Simulation summary

Task: estimate the GGA-PBEsol result for SSe₃Zn₄ (space group Cm, #8).
Answer: calculated density 5.107 g/cm³, mean nearest-neighbour distance 2.382 Å, unit-cell parameter a 14.59 Å, b-axis lattice constant 3.930 Å, c-axis lattice parameter 6.801 Å and ∠(a, c) of the conventional cell 117.8 °

Q: What does GGA-PBE give for HfCd (space group P4/nmm)?
A: The calculated density is 11.07 g/cm³, the mean nearest-neighbour distance is 3.067 Å, the unit-cell parameter a is 3.070 Å, the c-axis lattice parameter is 9.258 Å and the average nearest-neighbor distance at the 12-coordinate Hf site is 3.121 Å.

Task: estimate the GGA-PBE result for Ba₂O₆RuSn (space group Fm3̄m, #225).
Answer: calculated density 6.964 g/cm³, mean nearest-neighbour distance 2.217 Å, unit-cell parameter a 8.258 Å and average nearest-neighbor distance at the 8-coordinate Ba site 2.920 Å

Task: estimate the rev-vdW-DF2 result for GeTe (space group P6₃/mmc, #194).
Answer: calculated density 6.078 g/cm³, mean nearest-neighbour distance 3.017 Å, unit-cell parameter a 4.159 Å, c-axis lattice parameter 7.303 Å and minimum nearest-neighbour distance for Ge 3.017 Å
Experimentally, GeTe (R3m) has a density of 6.14 g/cm³.

Task: estimate the rev-vdW-DF2 result for B₂NP (space group P6̄m2, #187).
Answer: calculated density 2.269 g/cm³, mean nearest-neighbour distance 1.687 Å, unit-cell parameter a 2.921 Å, c-axis lattice parameter 6.594 Å and average nearest-neighbor distance at the 3-coordinate B site 1.687 Å

Task: estimate the GGA-PBEsol result for Al₂PSb (space group Ima2, #46).
Answer: calculated density 3.489 g/cm³, mean nearest-neighbour distance 2.455 Å, unit-cell parameter a 8.218 Å, b-axis lattice constant 8.238 Å and c-axis lattice parameter 11.63 Å

Q: What does r²SCAN give for Al₂CaO₆Zr (space group R32, #155)?
A: The calculated density is 4.755 g/cm³, the mean nearest-neighbour distance is 1.933 Å, the unit-cell parameter a is 5.207 Å, the c-axis lattice parameter is 12.55 Å and the average nearest-neighbor distance at the 12-coordinate Ca site is 2.618 Å.

Task: estimate the GGA-PBE result for CoFeNi₆ (space group P4/mmm, #123).
Answer: calculated density 8.796 g/cm³, mean nearest-neighbour distance 2.494 Å, unit-cell parameter a 3.529 Å, c-axis lattice parameter 7.078 Å and average nearest-neighbor distance at the 12-coordinate Fe site 2.501 Å

Q: What does r²SCAN give for SiSn (space group P6₃/mmc, #194)?
A: The calculated density is 5.418 g/cm³, the mean nearest-neighbour distance is 2.828 Å, the unit-cell parameter a is 3.875 Å, the c-axis lattice parameter is 6.921 Å and the minimum nearest-neighbour distance for Sn is 2.828 Å.

Task: estimate the GGA-PBE result for cubic F₆K₂Si.
Answer: calculated density 2.574 g/cm³, mean nearest-neighbour distance 1.991 Å, unit-cell parameter a 8.283 Å and average nearest-neighbor distance at the 12-coordinate K site 2.950 Å
In the lab, it shows a density of 2.66 g/cm³ (cubic) and a = 8.19 Å (J1_1 (K2PtCl6 type), diffraction).

Q: What does GGA-PBE give for AlAs₃In₂ (space group P3m1, #156)?
A: The calculated density is 4.849 g/cm³, the mean nearest-neighbour distance is 2.574 Å, the unit-cell parameter a is 4.265 Å, the c-axis lattice parameter is 10.47 Å and the average nearest-neighbor distance at the 4-coordinate Al site is 2.545 Å.

Task: estimate the GGA-PBEsol result for CaGa₈Sc (space group C2/m, #12).
Answer: calculated density 5.579 g/cm³, mean nearest-neighbour distance 2.614 Å, unit-cell parameter a 11.43 Å, b-axis lattice constant 4.529 Å, c-axis lattice parameter 7.921 Å and ∠(a, c) of the conventional cell 111.0 °